## monoclinic Rb₄Si₂GeCS₂ in Cm, +0.8% uniaxial strain along [100]
DFT (PBE) results
longest center-to-vertex distance in the Si coordination polyhedron: 1.816 Å
average lateral strain: -0.151 %

## monoclinic HfSi₂N₄ in Cc, -1.2% uniaxial strain along [100]
DFT (PBE) results
longest center-to-vertex distance in the Si coordination polyhedron: 1.919 Å
average lateral strain: 0.298 %

## orthorhombic NiSi (nickel monosilicide) in Pmmn, -2.25% uniaxial strain along [100]
r2SCAN meta-GGA results
longest center-to-vertex distance in the Si coordination polyhedron: 2.366 Å
average lateral strain: 0.808 %

## monoclinic SnSi₄C₂Ge₃ in Cm, +2% uniaxial strain along [001]
DFT (PBEsol) results
longest center-to-vertex distance in the Si coordination polyhedron: 2.081 Å
average lateral strain: -0.326 %

## Ti2TaNbSi8 in Cm, -1% uniaxial strain along [001]
DFT (PBEsol) results
longest center-to-vertex distance in the Si coordination polyhedron: 2.756 Å
average lateral strain: 0.223 %

## GeSi9 in Cm, at 6 GPa
DFT (PBEsol) results
longest center-to-vertex distance in the Si coordination polyhedron: 2.358 Å
ΔV/V0: -5.635 %

## orthorhombic TiCoSi in Pnma, +1.5% uniaxial strain along [010]
DFT (PBE) results
longest center-to-vertex distance in the Si coordination polyhedron: 2.649 Å
average lateral strain: -0.460 %

## orthorhombic tridymite (silica) in C222₁, +0.5% uniaxial strain along [100]
DFT (PBE) results
longest center-to-vertex distance in the Si coordination polyhedron: 1.627 Å

## orthorhombic SiGe in Iba2
DFT (PBEsol) results
longest center-to-vertex distance in the Si coordination polyhedron: 2.434 Å

## orthorhombic TaV₂NbSi₄ in Pmmm, at 8 GPa
DFT (PBEsol) results
longest center-to-vertex distance in the Si coordination polyhedron: 2.861 Å
ΔV/V0: -4.095 %

## C49-titanium disilicide, +0.75% biaxial strain in the (001) plane
DFT (PBEsol) results
longest center-to-vertex distance in the Si coordination polyhedron: 3.111 Å
out-of-plane strain normal to (001): -0.396 %

## orthorhombic Ge₅Si in Imm2, -0.75% biaxial strain in the (001) plane
r2SCAN meta-GGA results
longest center-to-vertex distance in the Si coordination polyhedron: 2.406 Å
out-of-plane strain normal to (001): 0.521 %

## orthorhombic ZrTiSi₄ in Pmmn
r2SCAN meta-GGA results
longest center-to-vertex distance in the Si coordination polyhedron: 2.822 Å

## monoclinic Si₄CSn₃ in Pm, at 1 GPa
r2SCAN meta-GGA results
longest center-to-vertex distance in the Si coordination polyhedron: 2.585 Å
ΔV/V0: -1.202 %

## monoclinic ZrTiSiGe in Pm, at 3 GPa
DFT-LDA results
longest center-to-vertex distance in the Si coordination polyhedron: 2.886 Å
ΔV/V0: -1.889 %

## orthorhombic HfSi₃O₈ in Fmm2, at 3 GPa
DFT (PBEsol) results
longest center-to-vertex distance in the Si coordination polyhedron: 1.614 Å
ΔV/V0: -2.739 %